Computed values

Compound  Space group  Theory  C13 [GPa]  C33 [GPa]  C44 [GPa]  Poisson's ratio (Voigt–Reuss–Hill average)  Aggregate compressional wave velocity V_P [km/s]  Polycrystalline shear wave velocity [km/s]
GaHf2C  R-3m, No. 166  HISS  72.64  273.1  96.86  0.215  5.115  3.081